Calculations on In_Zn-doped Zn$_2$SnO$_4$ (P$_{4122}$) at 6.25% site fraction, 1.5×10²¹ In/cm³ (neutral dopant in a periodic supercell, site coordinated by 6 O, undoped r2SCAN lattice parameters, site symmetry 2, without SOC) with LAK on r2SCAN geometries (remark: not checked against measurements; another form is close in energy, and other methods may prefer it) yield an E$_F$ − E$_C$ (rigid-band approximation, undoped host at the same electron concentration) of 1.361 eV and a density of states at the Fermi energy for a rigid-band model of the pristine host with equal electron density of 2.2e+21 per eV per cm³.